## amorphous InGaZnO4 (cooled at 270 K/ps), Zn atom (bonded to 4 O at 1.91 to 2.16 Å), defect-free, quenched sample 5
LAK on r²SCAN geometries results
remark: such values missed their lab check; a learned potential made the glass
quadrupole coupling C_Q of ⁶⁷Zn: 19.0 MHz

## amorphous In-Zn oxide (In:Zn = 1:3), Zn atom (bonded to 4 O; 3.46 Å from the defect) at an O vacancy holding one H (charge +1; as H on metal; the missing O was bonded to 1 In and 3 Zn; nearest metals Zn at 2.0 Å, Zn at 2.0 Å, In at 2.4 Å, Zn at 2.4 Å and Zn at 3.2 Å)
DFT (r2SCAN) results
remark: such values missed their lab check; a learned potential made the glass
quadrupole coupling C_Q of ⁶⁷Zn: 41.1 MHz
field-gradient asymmetry η: 0.40